## Rb$_2$KCu$_3$Sb$_2$ in R$\bar{3}$m
DFT-LDA results
50th-percentile optical transition energy: 2.877 eV

## Sr$_2$Sc$_2$O$_5$ in P4/mmm
v2-sregTM results
50th-percentile optical transition energy: 7.694 eV

## octahydridosilsesquioxane (Si$_2$O$_3$H$_2$)
TM results
50th-percentile optical transition energy: 11.41 eV

## chalcopyrite MgSiAs2 in I-42d, -3% biaxial strain in the (100) plane
r2SCAN meta-GGA results
50th-percentile optical transition energy: 4.614 eV
energy relative to the unstrained structure: 13.88 meV per atom
mean in-plane stress (negative in compression): -3.257 GPa

## BeMg$_2$Te$_3$ in Cmc2$_1$
HSE06+BSE results
50th-percentile optical transition energy: 4.719 eV

## Cu$_2$CdSiSe$_4$ in Pmn2$_1$
TASK results
50th-percentile optical transition energy: 5.874 eV

## Ca$_2$PN$_3$ in Cmce
r2SCAN meta-GGA results
50th-percentile optical transition energy: 8.203 eV

## ScB$_4$N$_5$ in Imm2
r2SCAN meta-GGA results
50th-percentile optical transition energy: 7.715 eV

## Rb2AgYF6 in Fm-3m
r2SCAN meta-GGA results
50th-percentile optical transition energy: 14.18 eV

## argyrodite Li$_6$PO$_5$Cl
r2SCAN meta-GGA results
50th-percentile optical transition energy: 11.71 eV

## Ga5H9 in I4mm, at 1 GPa
G0W0+BSE results
50th-percentile optical transition energy: 5.784 eV

## GaNaTe₂ in P4̄m2, #115, +1% equibiaxial strain in (001), other strain components zero
HLE17 results
50th-percentile optical transition energy: 4.651 eV

## CsTaSb2O8 in C2/m
r2SCAN meta-GGA results
50th-percentile optical transition energy: 8.037 eV

## PtN$_2$O$_2$ in R$\bar{3}$m, ε = +2.4% along [1$\bar{1}$00], all other strain components zero
r2SCAN+D3(BJ) results
50th-percentile optical transition energy: 5.107 eV
energy relative to the unstrained structure: 4.415 meV per atom
uniaxial stress (tension positive): 5.022 GPa

## alpha-vanadium pentoxide in Pmmn
r2SCAN+D3(BJ) results
remark: doubtful: it relaxed to a cell whose proportions differ from the given one's by over 8%
50th-percentile optical transition energy: 5.453 eV

## BaBiSe$_2$F in P4/nmm
WC results
50th-percentile optical transition energy: 1.765 eV

## Ba$_2$Ca$_4$TiO$_8$ in I4/mmm, at the lattice parameters of Ba$_2$Sr$_4$TiO$_8$
r2SCAN meta-GGA results
50th-percentile optical transition energy: 7.718 eV

## NiAs-type BaO in P63/mmc
MS0 results
50th-percentile optical transition energy: 8.085 eV

## Tl2ZnF4 in I4/mmm, +2% biaxial strain in the (001) plane
DFT (PBEsol) results
50th-percentile optical transition energy: 7.097 eV
energy relative to the unstrained structure: 2.389 meV per atom
mean in-plane stress (negative in compression): 1.394 GPa

## Cu2SiSe3 in Cc
DFT (PBEsol) results
50th-percentile optical transition energy: 3.051 eV

## Mg2SnSiN4 in I-42m, -0.5% uniaxial strain along [001]
vdW-DF2 results
50th-percentile optical transition energy: 7.188 eV

## BaAl2HfO6 in R-3
TASK results
50th-percentile optical transition energy: 13.03 eV

## Zn$_3$SnSi$_2$O$_8$ in C2/m
DFT (PBEsol) results
50th-percentile optical transition energy: 7.521 eV

## antifluorite magnesium germanide in Fm$\bar{3}$m
SCAN results
50th-percentile optical transition energy: 3.153 eV

## KNiO6I in P312
HSE06+BSE results
50th-percentile optical transition energy: 4.787 eV

## Rb$_2$AgLuF$_6$ in Fm$\bar{3}$m
DFT (PBEsol) results
50th-percentile optical transition energy: 12.58 eV
G$_{Hill}$: 11.15 GPa
Hill-averaged Young's modulus: 30.98 GPa
C$_{11}$: 71.70 GPa
C$_{12}$: 33.94 GPa

## Ni2In-type calcium hydride in P6$_3$/mmc, starting from the Cmcm structure
DFT (PBEsol) results
50th-percentile optical transition energy: 5.024 eV
energy difference ΔE with respect to the P63/mmc phase: 0.00 meV per atom

## magnesium boron nitride in P4/mmm, (001) in-plane biaxial strain of +2%
TASK results
50th-percentile optical transition energy: 9.127 eV

## Pb3MgS4 in Cmmm
DFT-LDA results
50th-percentile optical transition energy: 3.134 eV

## KBaP in F$\bar{4}$3m
WC results
50th-percentile optical transition energy: 3.393 eV

## Cs4Sr2Cl4IBr3 in Amm2
DFT (PBEsol) results
50th-percentile optical transition energy: 8.581 eV

## Pb$_3$SeTe$_2$ in I4/mmm
r2SCAN meta-GGA results
50th-percentile optical transition energy: 2.424 eV